Computed values

r²SCAN run on rocksalt LuS (space group Fm-3m, cubic) finished: absolute Raman efficiency of the dominant peak = 0 ×10⁻⁹ per cm per sr, total Raman scattering efficiency = 0 ×10⁻⁹ per cm per sr
r²SCAN run on HgIn (space group R-3m) finished: absolute Raman efficiency of the dominant peak = 0 ×10⁻⁹ per cm per sr, total Raman scattering efficiency = 0 ×10⁻⁹ per cm per sr
r²SCAN run on CsCl-type YZn finished: absolute Raman efficiency of the dominant peak = 0 ×10⁻⁹ per cm per sr, total Raman scattering efficiency = 0 ×10⁻⁹ per cm per sr
r2SCAN+rVV10 and r2SCAN run on rock-salt PbTe (space group Fm-3m) finished: absolute Raman efficiency of the dominant peak = 0 ×10⁻⁹ per cm per sr, total Raman scattering efficiency = 0 ×10⁻⁹ per cm per sr, Tr(ε∞)/3 = 23.47 [experiment: electronic permittivity 32.8 (NaCl type, 300 K)]
r2SCAN+rVV10 and r2SCAN run on rock-salt PbSe (space group Fm-3m) finished: absolute Raman efficiency of the dominant peak = 0 ×10⁻⁹ per cm per sr, total Raman scattering efficiency = 0 ×10⁻⁹ per cm per sr, Tr(ε∞)/3 = 17.58 [experiment: electronic permittivity 22.9 (NaCl type, 300 K)]
r²SCAN run on L12 Mn3Ge finished: absolute Raman efficiency of the dominant peak = 0 ×10⁻⁹ per cm per sr, total Raman scattering efficiency = 0 ×10⁻⁹ per cm per sr
r²SCAN run on L12 FeNi3 (space group Pm-3m, cubic) finished: absolute Raman efficiency of the dominant peak = 0 ×10⁻⁹ per cm per sr, total Raman scattering efficiency = 0 ×10⁻⁹ per cm per sr
r²SCAN run on RhHg2 (space group P4/mmm) finished: absolute Raman efficiency of the dominant peak = 0 ×10⁻⁹ per cm per sr, total Raman scattering efficiency = 0 ×10⁻⁹ per cm per sr
r²SCAN run on Sc3TlB (space group Pm-3m, cubic) finished: absolute Raman efficiency of the dominant peak = 0 ×10⁻⁹ per cm per sr, total Raman scattering efficiency = 0 ×10⁻⁹ per cm per sr
r²SCAN run on L10 FeNi (space group P4/mmm, tetragonal) finished: absolute Raman efficiency of the dominant peak = 0 ×10⁻⁹ per cm per sr, total Raman scattering efficiency = 0 ×10⁻⁹ per cm per sr
r²SCAN run on Hf4CN3 (space group Pm-3m, cubic) finished: absolute Raman efficiency of the dominant peak = 0 ×10⁻⁹ per cm per sr, total Raman scattering efficiency = 0 ×10⁻⁹ per cm per sr
r²SCAN run on Tm3PbC (space group Pm-3m, cubic) finished: absolute Raman efficiency of the dominant peak = 0 ×10⁻⁹ per cm per sr, total Raman scattering efficiency = 0 ×10⁻⁹ per cm per sr
r2SCAN+U run on cubic SrVO3 finished: absolute Raman efficiency of the dominant peak = 0 ×10⁻⁹ per cm per sr, total Raman scattering efficiency = 0 ×10⁻⁹ per cm per sr
r2SCAN+rVV10 run on B2 USb finished: absolute Raman efficiency of the dominant peak = 0 ×10⁻⁹ per cm per sr, total Raman scattering efficiency = 0 ×10⁻⁹ per cm per sr
r²SCAN run on B2 CoAl (space group Pm-3m, cubic) finished: absolute Raman efficiency of the dominant peak = 0 ×10⁻⁹ per cm per sr, total Raman scattering efficiency = 0 ×10⁻⁹ per cm per sr
r²SCAN run on antiperovskite Co3SnC (space group Pm-3m, cubic) finished: absolute Raman efficiency of the dominant peak = 0 ×10⁻⁹ per cm per sr, total Raman scattering efficiency = 0 ×10⁻⁹ per cm per sr